Calculated properties

| Crystal | Symmetry | Theory | E_f [eV/atom] |
|---|---|---|---|
| Sr₂FeCrO₆ | P1 | r2SCAN+U | -2.4 |
| La₁₂Co₆Sn | Im3̄ | r2SCAN | -0.1 |